## 15-micron 4H-GaN layer with 8E15/cm³ doping
VASP (mBJ) results
breakdown voltage: 2650 V
field at which electrons ionise 10⁴ times per cm: 4.24 MV/cm